DFT results

Compound & Symmetry & Functional & ΔHf [eV atom⁻¹] & expt. \\
\hline
InTe & R3m, No. 160 & PET-MAD-S 1.6+D3(BJ) (machine-learned potential) & -0.47 & InTe (I4/mcm): formation enthalpy = -17.2 kcal/mol (298 K) \\